CaScPt₂Ga₄ (Amm2, No. 38) by r2SCAN => electrons per atom (filled shells, Sc 3d) 1.8, band centre from the Fermi level (filled shells, Sc 3d) -2.04 eV, electrons per atom (filled shells, Pt 5d) 9.0, band centre from the Fermi level (filled shells, Pt 5d) -3.73 eV, electrons per atom (filled shells, Ga 4s) 1.2, band centre from the Fermi level (filled shells, Ga 4s) -6.72 eV
Cs₃SbO₄ (Pnma, No. 62), Sb-121 Mossbauer data by r2SCAN+rVV10 => isomer shift against InSb (Sb) 6.03 mm/s, quadrupole coupling (Sb) 0.73 mm/s, field gradient Vzz (Sb) -1.66 ×10²¹ V/m², field gradient's asymmetry (Sb) 0.67
HfCo₄Si₂ (P4₂/mnm, No. 136) by r2SCAN => plasma frequency 3.30 eV, rms Fermi velocity 2.70 ×10⁵ m/s, resistivity times mean free path 14.6 ×10⁻¹⁶ Ω m², lowest plasma frequency 3.23 eV, highest plasma frequency 3.44 eV, resistivity times mean free path along best axis 14.4 ×10⁻¹⁶ Ω m²
NiSc₇Br₁₂ (R3̄, No. 148) by HSE06 => calculated least direct gap 1.09 eV
Li₃LuBr₆ (C2, No. 5) by HSE06 => calculated band gap 5.7 eV
W₃B₂ (Immm, No. 71) by r2SCAN => electrons per atom (filled shells, W 5d) 4.9, band centre from the Fermi level (filled shells, W 5d) -3.58 eV, electrons per atom (filled shells, B 2p) 2.6, band centre from the Fermi level (filled shells, B 2p) -5.29 eV
Bi₄Mg(P₂O₇)₄ (P1, No. 1) by r2SCAN => field gradient Vzz (Mg) 0.58 ×10²¹ V/m², field gradient's asymmetry (Mg) 0.62, quadrupole coupling size (Mg) 2.81 MHz, highest NQR line (Mg) 0.791 MHz
NiZn₄ (I4/m, No. 87) by r2SCAN => absorption of a small sphere in water (400 to 700 nm) 12 μm²/μm³, absorption of a small sphere in water (700 to 1350 nm) 4.1 μm²/μm³